Simulation summary

When an O atom (bonded to 3 In and 1 Zn; 2.59 Å from the defect) at interstitial H (charge +1; as a hydroxyl; nearest metals Zn at 2.4 Å, In at 2.8 Å, In at 2.8 Å, In at 2.9 Å and In at 3.2 Å) in a-In-Zn-O (cation ratio In:Zn = 2:1) is calculated with r²SCAN (remark: not checked against measurements; a learned potential made the glass; without the cell's charged background, about 0.2 eV higher per unit of positive charge; with the core hole its sign may differ), the initial-state O 1s core-level binding energy shift relative to the O average in the defect-free film is 0.69 eV and the initial-state O 1s core-level binding energy shift relative to the same atom in the defect-free structure is 0.24 eV.